PBE0-D3(BJ) gives the gas-phase reaction AlHMe2 + H2O → AlHMe(OH) + CH4 (remark: not checked against measurements) a reaction enthalpy at 298 K of -137.4 kJ/mol and a reaction entropy at 298 K and 1 bar of -18 J/(mol K). B3LYP-D4/C-PCM gives the intermediate in the aqueous cleavage of the Si-Si bond of Si(SiH3)(OH)2-SiH3 (a cluster model of silicon) by HF with H3O⁺ (3 further explicit waters, etchant at 1 mol/L, its parts already together, associative path; at this point: adduct) a Si-Si distance (bond to the leaving group) of 2.477 Å, a Si-F distance (new bond) of 1.766 Å and an angle between the new bond and the bond to the leaving group of 179 degrees. r2SCAN on HSE06 geometries predicts that W incorporated on the Hf sublattice in monoclinic hafnium dioxide (charge -1, spin 3/2, about C1 symmetry, nucleus: Hf with 7 O at 2.04 to 2.24 Å, 3.15 Å from the atom with the most spin) has a net spin on the atom (in its Voronoi cell) of 0.010 electrons. r²SCAN gives a Zn atom (bonded to 5 O at 1.96 to 2.18 Å) in amorphous In-Ga-Zn oxide (In:Ga:Zn = 1:1:4) (defect-free, quenched sample 4) (remark: such values missed their lab check; a learned potential made the glass) a quadrupole coupling C_Q of ⁶⁷Zn of -18.3 MHz and a field-gradient asymmetry η of 0.45. CCSD(T)//ωB97X-D3(BJ) gives gaseous GeF2I2 (name: difluorodiiodogermane) (remark: not checked against measurements; probably a little low, as the bonds to iodine come out too short) a vertical electron affinity of 0.99 eV and an anion vertical detachment energy of 3.24 eV. HSE06 on r2SCAN+rVV10 geometries gives Sn-doped tetragonal ZrO₂ (P42/nmc) with 25% of the cation sites substituted (stress-free, one quasi-random Zr24Sn8O64 cell) (remark: the same calculation in r2SCAN+rVV10 missed its lab check; the tetragonal cell is distorted, and is tetragonal only on average) an energy relative to the polar Pca21 phase of 11.8 meV per formula unit. LC-ωPBE-D3(BJ)/SMD//B3LYP-D4 with no outer waters gives the aqueous conversion of [WO2(C6H5O7)(OH)]²⁻ (distorted octahedral, singlet, ligand bound by 1 alcohol O and 2 carboxyl O, protonated at carboxyl O) to [WO2(C6H5O7)(OH)(H2O)]²⁻ (octahedral, singlet, ligand bound by 1 alcohol O and 1 carboxyl O, protonated at carboxyl O) (balanced by liquid water; ligand, in any protonation state: citrate) (remark: not checked against measurements) a standard Gibbs energy change at 25 °C of 33.3 kJ/mol. RPBE on r2SCAN geometries gives glide on (110) with slip vector 1/2[1-11] in cubic nickel monoaluminide [Pm-3m, cubic] (under 3% tensile strain along the plane's normal, counting the work against that constant stress) (remark: not checked against measurements) a unstable stacking fault energy (relaxed only along the normal) of 621 mJ/m² and a fault energy after the whole slip (relaxed only along the normal) of 558 mJ/m².